Computed values

1. bare Ru(0001), C atom (bonded to 3 H and C; one of 3 alike) of intact adsorbed NEt3, coverage 0.99 per nm²: RPBE ΔSCF on r²SCAN+rVV10 geometries (remark: its lab check passed, but had no case like this; the hole is probably overscreened in this small cell; a charge-transfer final state, so the main line may lie higher) C 1s core-electron binding energy (CEBE) from E$_F$ on a scale anchored to one measured line 285.58 eV
2. SiO$_2$ (amorphous, 4.1 surface OH per nm²), C atom (in C4H12N, which has no bond to the surface; bonded to 3 H and C; 2.6 Å above the adsorbate-free surface's top heavy atom) of reacted HNEt2 (turned into C4H12N (with H from the slab, with no bond to the surface)), adsorbed at an areal density of 0.69/nm²: r²SCAN ΔSCF on r²SCAN+rVV10 geometries (remark: its lab check passed, but had no case like this; one small patch, and a learned potential made the glass; the surface is metastable, as it has a lower form; other products may be lower) C 1s XPS binding energy referred to the vacuum level of the surface before adsorption and calibrated to a single measured peak 291.31 eV
3. Mo(110) surface with a 1/2 ML (2×1) oxygen overlayer in threefold sites, C atom (bonded to 3 F and C) of intact adsorbed CF3COOH, adsorbed at an areal density of 0.89/nm²: RPBE ΔSCF on r²SCAN+rVV10 geometries (remark: its lab check passed, but had no case like this; at best metastable, as a reacted form is lower) C 1s core-electron binding energy (CEBE) from E$_F$ on a scale anchored to one measured line 292.04 eV
4. bare (100)-oriented silicon surface with asymmetric dimers in a primitive (2×2) pattern, C atom (in C6H15O3Si; bonded to 3 H and C; one of 3 alike) of reacted Si(OEt)4 (split into C6H15O3Si (on Si) and C2H5O (on Si)), adsorbed at an areal density of 0.85/nm²: PBEsol ΔSCF on r²SCAN+rVV10 geometries (remark: its lab check passed, but had no case like this; other products may be lower) C 1s XPS binding energy referred to the vacuum level of the surface before adsorption and calibrated to a single measured peak 290.10 eV
5. CoSi$_2$(111) without adsorbates, its outer trilayer consisting of one Co plane between two Si planes, C atom (bonded to 2 H, C and Al, and to Co of the surface) of intact adsorbed AlEt3, adsorbed at an areal density of 0.91/nm²: RPBE ΔSCF on r²SCAN+rVV10 geometries (remark: its lab check passed, but had no case like this; at best metastable, as a reacted form is lower) C 1s core-electron binding energy (CEBE) from E$_F$ on a scale anchored to one measured line 284.00 eV
6. HfO$_2$ (amorphous, 6.7 surface OH per nm²), C atom (bonded to 2 H, C and S) of intact adsorbed HexSH, adsorbed at an areal density of 0.84/nm²: r²SCAN ΔSCF on r²SCAN+rVV10 geometries (remark: its lab check passed, but had no case like this; one small patch, and a learned potential made the glass) C 1s XPS binding energy referred to the vacuum level of the surface before adsorption and calibrated to a single measured peak 290.12 eV